DFT results

We ran HSE06 on a V_{Cu}^× center in Pt2CuAl2 [P4/mbm] (supercell size: 30 atoms) and found that its density of electronic states g(E) within roughly 0.4 eV on either side of the Fermi level is 0.187 states/eV per atom. When LaYAg2 [P4/mmm] is calculated with PBEsol, the atomic volume is 25 Å³ per atom. When Fe5Al8 [I-43m] is calculated with HSE06 (remark: doubtful: it includes the strain energy of another functional's geometry), the E_f is -0.1 eV atom⁻¹. When a neutral In-on-Pd antisite (site 4 of 5) in Pd14InSb [P4/mmm] (32-atom cell) is calculated with PBEsol, the density of electronic states g(E) within roughly 0.4 eV on either side of the Fermi level is 0.956 states/eV per atom. We ran HSE06 on CaYSe2F [P4/nmm] and found that its calculated direct gap Eg,dir is 0.679 eV. When a Bi_{Si} center in tetragonal yttrium disilicide (1-in-20 replacement) is calculated with r2SCAN, the energy of substitution is 1.8 eV. We ran PBEsol on K2SnSeTe [P21/m] and found that its atomic volume is 38 Å³ per atom. We ran PBEsol on Pd3Ni3Ge2Si [P-62m] and found that its density of electronic states g(E) within roughly 0.2 eV on either side of the Fermi level is 0.277 states/eV per atom, its Hill shear modulus is 61.71 GPa, its polycrystalline Young's modulus (Hill) is 167.5 GPa, its elastic stiffness coefficient c11 is 267.8 GPa, its elastic stiffness coefficient c12 is 143.3 GPa and its elastic stiffness coefficient c13 is 178.2 GPa. When a V_{Ti}^× center in CuTiZrS4 [Imma] (supercell size: 28 atoms) is calculated with PBEsol, the density of electronic states g(E) within roughly 0.4 eV on either side of the Fermi level is 0.238 states/eV per atom. We ran N12-SX on a (110)-oriented slab of CaYIr (around 7 Å in thickness) and found that its electron affinity (EA) is 2.8 eV. When the (1 0 0) facet of Fe2Co5Ge [Pbam] (thickness t = 12.2 Å) is calculated with PBEsol, the net magnetic moment μ is 1.4 μB/atom. We ran r2SCAN on a P_{N} center (site 1 of 2) in Ti8N3O [C2/m] (1-in-9 replacement) and found that its lattice constant a is 9.586 Å, its lattice parameter b is 6.038 Å, its unit-cell edge length c is 7.102 Å, its mean distance between the dopant and its 6 nearest neighbours is 2.299 Å and its volumetric strain based on volume per atom is 2.954 %. When a V_{As}^× center in Ba4As [I4/m] (supercell size: 25 atoms) is calculated with PBEsol, the density of electronic states g(E) within roughly 0.4 eV on either side of the Fermi level is 1.228 states/eV per atom. When the (0 1 0) facet of Pb3SnSe4 [C2/m] (thickness t = 10.7 Å) is calculated with HISS+SOC, the electron affinity (EA) is 4.7 eV. We ran HSE06 on the (1 0 0) facet of Sr2In2O5 [C2/m] (thickness t = 14.4 Å) and found that its electron affinity (EA) is 2.0 eV. We ran PET-MAD-S 1.6 (machine-learned potential) on Cd2Hg2ZnSe5 [I-4m2] and found that its compression modulus is 49 GPa. We ran PBEsol on an Al_{Zn} center (next to 2 Zn) in Sr3Zn3Ga [P-1] (1-in-12 replacement) and found that its density of electronic states g(E) within roughly 0.4 eV on either side of the Fermi level is 0.686 states/eV per atom. We ran PBEsol on a Fe_{Ni} center in Rh7Ni2 [P-31m] (1-in-6 replacement) and found that its density of electronic states g(E) within roughly 0.4 eV on either side of the Fermi level is 1.493 states/eV per atom, its spin polarization around the Fermi energy is 3.60 %, its net spin magnetization integrated over the cell is 5.33 Bohr magnetons and its maximum local spin moment is 2.766 Bohr magnetons. When a neutral Ge vacancy in GeSiO4 [P-421m] (24-atom cell, from the pure elements) is calculated with MACE-MPA-0 (machine-learned potential), the E_f is 10.5 eV. When the (110) surface of MgGa5 [C2/m] (7.3 Å film) is calculated with BEEF-vdW, the vacuum work function is 4.0 eV. When a P_{Se} center (site 7 of 8) in HfZr2TiSe8 [P3m1] (1-in-32 replacement) is calculated with rev-vdW-DF2, the calculated electronic gap between occupied and empty levels is 0.000 eV. We ran LDA on the (100) surface of Pu2Rh2In [P4/mbm] (3.7 Å film) and found that its vacuum work function is 3.4 eV. We ran PBEsol on the (100) surface of Sr8Ag [I4/mmm] (20.5 Å film) and found that its surface energy γ is 0.4 J/m^2. We ran PBEsol on the (0 1 0) facet of Pt2B [Fddd] (thickness t = 6.4 Å) and found that its vacuum work function is 5.5 eV. We ran PBEsol on a substitutional vanadium impurity at the Mn site in AlB2-type manganese diboride (1-in-8 replacement) and found that its energy of substitution is -0.9 eV. When PdPt3Ge2 [Pmc21] is calculated with LDA, the calculated E_gap is 0.0 eV. When LaRhCoAs2 [P4/nmm] is calculated with PBEsol, the compression modulus is 151 GPa. We ran HSE06 on a Ca_{Sc} center (site 2 of 2) in Sc2InAlN4 [P4mm] (1-in-8 replacement) (remark: doubtful) and found that its net spin magnetization integrated over the cell is 0.500 Bohr magnetons and its maximum local spin moment is 0.146 Bohr magnetons. We ran LDA on a Sn_{As} center (site 4 of 6) in InAl4BAs6 [P3m1] (1-in-24 replacement) (remark: doubtful: the moment doesn't fit the electron count, so bands are partly filled on this k-mesh) and found that its net spin magnetization integrated over the cell is 0.779 Bohr magnetons and its maximum local spin moment is 0.167 Bohr magnetons. We ran r2SCAN on Y2Cu3Ga2 [C2/m] and found that its Ga–neighbour distance averaged over the 5 closest atoms is 2.604 Å. When W3MoO8 [Cm] is calculated with PBEsol+DMFT, the long-time d-shell moment in the paramagnet (maximum over sites) is 0.053 Bohr magnetons and the largest instantaneous d-electron local moment is 1.587 Bohr magnetons. When a N_{C} center (next to 1 Si and 3 W) in NbWSi2C4 [P3m1] (1-in-16 replacement) is calculated with r2SCAN, the energy of substitution is -1.6 eV.